Compound	Case	Method	Remark	E_rem, lowest value among the sites found, any ligands sourced from the surface [eV]
clean p(2×2)-reconstructed Si(100) surface with asymmetric (buckled) dimers after uptake of 5.1 F atoms/nm²	removal of one surface atom as SiF4(g), lateral cell area of 1.18 nm²	r2SCAN+rVV10	not checked against measurements; an upper bound	4.21
Cl-adsorbed Al(111) (θ = 10.9 Cl/nm², initially adsorbate-free surface)	removal of one surface atom as AlCl3(g), lateral cell area of 0.83 nm²	RPBE//r2SCAN+rVV10	not checked against measurements; a rebuilt layer, which a real surface needn't reach; an upper bound	0.17
pristine monoclinic HfO2(-111) slab after adding 5.3 HCl per nm² as adsorbate	removal of one surface atom as HfCl4(g), lateral cell area of 1.31 nm²	RPBE//r2SCAN+rVV10	not checked against measurements; a rebuilt layer, which a real surface needn't reach; an upper bound	2.08
initially bare Cu(111), after adsorbing 4.6 H per nm²	removal of one surface atom as CuH(g), 0.66 nm² cell	RPBE//r2SCAN+rVV10	not checked against measurements; an upper bound	3.13